BaRhAs2 (R-3m) by r²SCAN -> formation enthalpy -0.86 eV per atom
InGa5As6 (No. 25) by GGA-PBEsol -> formation enthalpy -0.28 eV per atom
BaIr2Ni (No. 166) by HSE06 -> formation enthalpy -0.07 eV per atom
CaSnS3 (R-3c) by revTPSS -> formation enthalpy -1.00 eV per atom
Al2ScPd3 (P4/mmm) by PET-OMAD-S (machine-learned potential) -> formation enthalpy -0.90 eV per atom
Ti3Fe (No. 71) by RPA@r2SCAN -> formation enthalpy -0.12 eV per atom
BaPdAu2 (R-3m) by r2SCAN+SOC -> formation enthalpy -0.58 eV per atom
Zr4Au3In (P4/mmm) by optB88-vdW -> formation enthalpy -0.49 eV per atom
SbS2 (No. 12) by SevenNet-0+D3(BJ) (machine-learned potential) -> formation enthalpy -0.33 eV per atom
TiNbCu4Al2 (No. 25) by SevenNet-l3i5 (machine-learned potential) -> formation enthalpy -0.16 eV per atom
TaIrAl (No. 189) by HSE06 (remark: doubtful: it includes the strain energy of another functional's geometry) -> formation enthalpy -0.81 eV per atom
CsAuCdSe2 (Cmme) by r²SCAN -> formation enthalpy -0.87 eV per atom
LaAgPdAu (No. 47) by HSE06 (remark: doubtful: it includes the strain energy of another functional's geometry) -> formation enthalpy -0.49 eV per atom
AgLaCuGa2 (No. 119) by r²SCAN -> formation enthalpy -0.44 eV per atom
ordered Mg0.25Hg0.75Te (No. 156) by BLYP -> formation enthalpy -0.45 eV per atom
CsRbMg2Sb2 (No. 99) by GGA-PBEsol -> formation enthalpy -0.59 eV per atom
L12 Co3Pt by AM05 -> formation enthalpy -0.04 eV per atom
Y2InCu3O6 (C2/m) by GGA-PBEsol -> formation enthalpy -1.97 eV per atom
In4Al3P2Sb5 (No. 160) by GGA-PBEsol -> formation enthalpy -0.10 eV per atom
Zr3FeRh2 (No. 123) by GGA-PBEsol -> formation enthalpy -0.58 eV per atom
Sc2IrAg (Fm-3m) by r²SCAN -> formation enthalpy -0.72 eV per atom
AlLa2 (No. 123) by GGA-PBEsol -> formation enthalpy -0.21 eV per atom
Ca2MgSe3 (No. 164) by SevenNet-0 (machine-learned potential) -> formation enthalpy -1.74 eV per atom
CdZn2S2Se (No. 44) by r²SCAN -> formation enthalpy -0.88 eV per atom